Computed values

Task: estimate the r2SCAN+rVV10 result for orthorhombic K₂GaSb₂ (Pnma).
Answer: mean Bader charge (K) 0.77 e, mean Bader charge (Ga) 0.07 e and mean Bader charge (Sb) -0.81 e

Task: estimate the r²SCAN result for orthorhombic Na₂AgAlP₂ (Ibam).
Answer: mean Bader charge (Na) 0.83 e, mean Bader charge (Ag) -0.02 e, mean Bader charge (Al) 2.15 e and mean Bader charge (P) -1.90 e

Task: estimate the r²SCAN result for monoclinic Cs₄Rb₂AuO (Cm).
Answer: mean Bader charge (Cs) 0.61 e, mean Bader charge (Rb) 0.12 e, mean Bader charge (Au) -1.08 e and mean Bader charge (O) -1.47 e

Task: estimate the r²SCAN result for orthorhombic La₂NiSn₃ (Pmm2).
Answer: mean Bader charge (La) 1.47 e, mean Bader charge (Ni) -0.70 e and mean Bader charge (Sn) -0.75 e

Task: estimate the r2SCAN+rVV10 result for monoclinic CsBiCd₂Br₈ (C2/m).
Answer: mean Bader charge (Cs) 0.88 e, mean Bader charge (Bi) 1.53 e, mean Bader charge (Cd) 1.03 e and mean Bader charge (Br) -0.56 e

Q: What does r²SCAN give for trigonal Fr₂Ga₂Sb₂O₇ (P3̄m1)?
A: The mean Bader charge (Fr) is 0.88 e, the mean Bader charge (Ga) is 1.96 e, the mean Bader charge (Sb) is 1.84 e and the mean Bader charge (O) is -1.34 e.

Task: estimate the r²SCAN result for CoIr5Al6 (Cmmm).
Answer: mean Bader charge (Co) -0.93 e, mean Bader charge (Ir) -2.51 e and mean Bader charge (Al) 2.25 e

Q: What does r²SCAN give for Ti2TaNb2B6 (Cmmm)?
A: The mean Bader charge (Ti) is 1.36 e, the mean Bader charge (Ta) is 1.55 e, the mean Bader charge (Nb) is 0.96 e and the mean Bader charge (B) is -1.03 e.